DFT results

| Formula | Symmetry | Theory | Result |
|---|---|---|---|
| NbRhAl$_{2}$ | P4/mmm | r2SCAN | unit cell dimension a 2.944 Å; cell parameter along the c axis 6.883 Å; theoretical density 6.955 g/cc; ⟨d$_{NN}$⟩ 2.632 Å |
| discandium trisulfide | R$\bar{3}$c | PBEsol | volume per atom 21 Å^3/atom |